clean (110) surface of In₀.₅Ga₀.₅As, surface Ga atom (bonded to 3 As, and to S of the adsorbate; 0.6 Å below the adsorbate-free surface's top heavy atom) beside intact adsorbed EtSH, coverage 0.69 × 10¹⁴ cm⁻² | r2SCAN ΔSCF on r2SCAN+rVV10 geometries (remark: its lab check passed, but had no case like this; the alloy is an ordered stand-in; its calibration, in a metal, may not carry over) | core-level Ga 2p3/2 binding energy (from the vacuum level of the adsorbate-free surface, calibrated to one measured line) 1121.85 eV
Si(100)-(2×1) slab with one OH at the same end of every dimer in a row and one H at the opposite end, Ga atom (bonded to 3 Cl, and to O of the surface) of intact adsorbed GaCl3, coverage 0.85 × 10¹⁴ cm⁻² | HSE06 ΔSCF on r2SCAN+rVV10 geometries (remark: its lab check passed, but had no case like this; the surface is metastable, as it has a lower form; its calibration, in a metal, may not carry over) | core-level Ga 2p3/2 binding energy (from the vacuum level of the adsorbate-free surface, calibrated to one measured line) 1123.34 eV
pristine am-InGaZnO₄ surface, surface Ga atom (bonded to 3 O, and to N of the adsorbate; 2.6 Å below the adsorbate-free surface's top heavy atom) beside the adsorbed product of the step Hf(NMe2)3* → Hf(NMe2)2* + NMe2* (earlier: Hf(NMe2)4 dissociates at its bond to NMe2), coverage 0.86 × 10¹⁴ cm⁻² | HSE06 ΔSCF on r2SCAN+rVV10 geometries (remark: its lab check passed, but had no case like this; one small patch, and a learned potential made the glass; its calibration, in a metal, may not carry over; the product may have lower forms) | core-level Ga 2p3/2 binding energy (from the vacuum level of the adsorbate-free surface, calibrated to one measured line) 1123.40 eV
hydroxylated wurtzite ZnO(0001), with 5.6 bridging OH per nm², Ga atom (in Cl2Ga; bonded to 2 Cl, and to 2 O of the surface) of the adsorbed product of the step O-H* + GaCl3 → O-GaCl2* + HCl, coverage 0.92 per nm² | r2SCAN ΔSCF on r2SCAN+rVV10 geometries (remark: its lab check passed, but had no case like this; the slab has an unscreened polarization field; the slab's own field lowers the top's lines by roughly 0.2 eV against the substrate's; its calibration, in a metal, may not carry over; the product may have lower forms) | core-level Ga 2p3/2 binding energy (from the vacuum level of the adsorbate-free surface, calibrated to one measured line) 1121.13 eV
clean (10-10) surface of GaN, surface Ga atom (bonded to 3 N, and to O of the adsorbate; level with the adsorbate-free surface's top heavy atom) beside intact adsorbed O2, coverage 1.01 × 10¹⁴ cm⁻² | HSE06 ΔSCF on r2SCAN+rVV10 geometries (remark: its lab check passed, but had no case like this; its calibration, in a metal, may not carry over) | core-level Ga 2p3/2 binding energy (from the vacuum level of the adsorbate-free surface, calibrated to one measured line) 1122.05 eV
hydroxylated rutile SnO2(110), with 4.7 terminal OH and 4.7 bridging OH per nm², Ga atom (in C2H6Ga; bonded to 2 C, and to 2 O of the surface) of the adsorbed product of the step O-H* + GaMe3 → O-GaMe2* + CH4, coverage 0.78 per nm² | HSE06 ΔSCF on r2SCAN+rVV10 geometries (remark: its lab check passed, but had no case like this; its calibration, in a metal, may not carry over; the product may have lower forms) | core-level Ga 2p3/2 binding energy (from the vacuum level of the adsorbate-free surface, calibrated to one measured line) 1122.34 eV
In₂O₃(111) (bixbyite, hydroxylated, bridging OH: 3.4 nm⁻²), Ga atom (in CH4GaO; bonded to O and C, and to 2 O of the surface) of the adsorbed product of the step O-GaMe2* + H2O → O-GaMe(OH)* + CH4 (earlier: GaMe3 binds at O-H and loses Me as CH4), coverage 0.56 × 10¹⁴ cm⁻² | r2SCAN ΔSCF on r2SCAN+rVV10 geometries (remark: its lab check passed, but had no case like this; its calibration, in a metal, may not carry over; the product may have lower forms) | core-level Ga 2p3/2 binding energy (from the vacuum level of the adsorbate-free surface, calibrated to one measured line) 1121.58 eV
clean (010) surface of β-Ga₂O₃, surface Ga atom (bonded to 4 O; 0.1 Å below the adsorbate-free surface's top heavy atom; one of 2 alike) beside reacted SiHMe3 (split into C3H9Si (on O) and H (on Ga)), coverage 0.73 × 10¹⁴ cm⁻² | r2SCAN ΔSCF on r2SCAN+rVV10 geometries (remark: its lab check passed, but had no case like this; the surface is metastable, as it has a lower form; its calibration, in a metal, may not carry over; other products may be lower) | core-level Ga 2p3/2 binding energy (from the vacuum level of the adsorbate-free surface, calibrated to one measured line) 1123.17 eV
clean (110) surface of GaAs, surface Ga atom (bonded to 3 As, and to N of the adsorbate; 0.2 Å below the adsorbate-free surface's top heavy atom) beside intact adsorbed SiMe2(NMe2)2, coverage 0.74 × 10¹⁴ cm⁻² | PBEsol ΔSCF on r2SCAN+rVV10 geometries (remark: its lab check passed, but had no case like this; its calibration, in a metal, may not carry over) | core-level Ga 2p3/2 binding energy (from the vacuum level of the adsorbate-free surface, calibrated to one measured line) 1121.74 eV
bare monoclinic ZrO2(-111), Ga atom (bonded to 3 C, and to O of the surface) of intact adsorbed GaMe3, coverage 0.75 per nm² | PBEsol ΔSCF on r2SCAN+rVV10 geometries (remark: its lab check passed, but had no case like this; its calibration, in a metal, may not carry over) | core-level Ga 2p3/2 binding energy (from the vacuum level of the adsorbate-free surface, calibrated to one measured line) 1121.43 eV
p(2×2)-O/Ir(111) (0.25 ML, fcc hollow), Ga atom (in Cl2Ga; bonded to 2 Cl, and to 2 Ir of the surface) of reacted GaCl3 (split into Cl2Ga (on Ir) and Cl (on Ir)), coverage 0.98 × 10¹⁴ cm⁻² | PBEsol ΔSCF on r2SCAN+rVV10 geometries (remark: its lab check passed, but had no case like this; its calibration, in a metal, may not carry over; other products may be lower) | core-level Ga 2p3/2 binding energy (from the Fermi level, calibrated to one measured line) 1116.70 eV